Pb5Au2O8 (I4/mmm) by MACE-MPA-0 (machine-learned potential) => elastic stiffness constant C11 94.72 GPa, elastic stiffness constant C12 111.8 GPa, elastic stiffness constant C13 39.72 GPa, elastic stiffness constant C33 128.7 GPa, elastic stiffness constant C44 18.94 GPa